tetragonal ordered CdTe0.2S0.8 (I-4m2), substitutional N on the Te site (NTe), growth conditions most conducive to defect formation by r2SCAN+rVV10 with HSE06 band edges (remark: further charges may be stable) -> formation energy for E_F in the middle of the band gap 2.56 eV
orthorhombic SrCaZnP2 (Cmc21), substitutional Li on the Zn site (LiZn), growth conditions most conducive to defect formation by r2SCAN with HSE06 band edges -> formation energy for E_F in the middle of the band gap 0.23 eV
chalcopyrite zinc silicon diarsenide, interstitial H atom (H_i), growth conditions most conducive to defect formation by r2SCAN with HSE06 band edges -> formation energy for E_F in the middle of the band gap 1.84 eV
β-GaS (P63/mmc), interstitial H, in the growth that favours it most by r2SCAN+rVV10 with HSE06 band edges -> formation energy for E_F in the middle of the band gap 1.98 eV